First-principles data

Calculations on L10 VPt (+3% equibiaxial strain in (100)) with DFT (LDA) (remark: without LO-TO splitting) yield a highest zone-center phonon of 192 cm⁻¹.
With DFT-r2SCAN, we obtain for Ba2 Cd1 Mg1 Se6 Zn2 [C2/m] (-0.8% equibiaxial strain in (010)) a longest distance from Zn to its first shell of neighbours of 2.515 Å and a strain normal to the (010) plane of 0.469 %.
With r2SCANh, we obtain for Mg1 O4 Sc2 [Cmcm] a calculated band gap of 4.33 eV.
With DFT-r2SCAN, we obtain for Cl4 Cs1 Tl1 Zn1 [I4mm] a volume of 29.9 Å³ per atom.
Calculations on Mo1 Rh2 W3 [Fmm2] with WC yield a density of states within about 0.2 eV of the Fermi level of 0.989 states/eV per atom.
With WC, we obtain for Fe1 Ir2 Ta1 [I-4m2] (remark: not the ground state) a density of states within about 0.2 eV of the Fermi level of 1.124 states/eV per atom, a mean Fermi velocity of 2.447 10⁵ m/s, a spin polarisation near the Fermi level of 1.94 % and a largest spin moment on one atom of 2.095 μB.
Calculations on Au1 Ga2 La3 [P4/mmm] (-2.25% equibiaxial strain in (001)) with DFT-r2SCAN yield a volume of 26.4 Å³ per atom.
Calculations on Ag2 Ca1 In1 [Fm-3m] with DFT-PBEsol yield a density of states within about 0.2 eV of the Fermi level of 0.427 states/eV per atom, a mean Fermi velocity of 8.046 10⁵ m/s, a Drude plasma energy (mean over directions) of 6.345 eV and a resistivity times mean free path, ρλ (mean over directions) of 11.12 10⁻¹⁶ Ω m².
Calculations on AgS2 [Pa-3] with DFT-r2SCAN yield a Poisson's ratio (Hill average) of 0.368, a longitudinal speed of sound in a polycrystal of 4.350 km/s, a transverse speed of sound in a polycrystal of 1.990 km/s and an elastic Debye temperature of 246.9 K.
Calculations on H2 Hf1 Se1 [R3m] with MACE-MPA-0 (machine-learned potential) yield a shear modulus (Hill average) of 74.80 GPa, a Young's modulus (Hill average) of 172.5 GPa, an elastic constant C11 of 195.2 GPa, an elastic constant C12 of 45.31 GPa, an elastic constant C13 of 16.34 GPa and an elastic constant C33 of 200.6 GPa.
Calculations on MgPd2Sn [Fm-3m] with PET-OMat-S (machine-learned potential) yield a formation energy of -0.67 eV per atom.
With rMS-RPBEl, we obtain for Cu1 Hf1 Zr2 [P4/mmm] (+0.8% equibiaxial strain in (001)) a density of states within about 0.2 eV of the Fermi level of 0.868 states/eV per atom, a mean Fermi velocity of 2.845 10⁵ m/s, an energy relative to the unstrained cell of 1.072 meV/atom and a mean in-plane stress, positive in tension of 1.236 GPa.